Calculated properties

RPBE//r2SCAN+rVV10 run on OH-terminated α-cristobalite SiO₂(101) with 4.9 OH nm⁻² as single silanols, reaction O-H* + Si(OEt)4 + H2O → O-Si(OEt)3* + EtOH + H2O (first ligand exchange), 1.63 nm² supercell (remark: not checked against measurements) finished: joint adsorption energy of both molecules before reaction, negative if bound = -0.20 eV, reaction energy after byproduct desorption, relative to the separated reactants = -0.13 eV, E(separated products) − E(separated reactants) at the best site found = -0.07 eV, relative energy of the adsorbed product state before desorption (separated reactants = 0) = -0.46 eV, energy of desorption of both gaseous products = 0.32 eV
r2SCAN+rVV10 run on beta-Si₃N₄ (0001) surface bearing 6.0 NH₂ and 6.0 NH per nm², etch step (*N)2(*NH)SiF + HF(g) + NH3(g) → (*N)2SiF2···*NH2 + NH3(g) (HF adding across the Si-N back bond (to *NH), with NH3 as the proton's relay), 1.50 nm² surface cell (remark: not checked against measurements) finished: ΔEco-ads of the two molecules prior to reaction (negative means binding) = -1.28 eV, reaction energy ΔE = E(separated products) − E(separated reactants) = 0.07 eV, reaction energy with products still adsorbed, relative to the separated reactants = -0.39 eV, desorption energy of the product molecule = 0.46 eV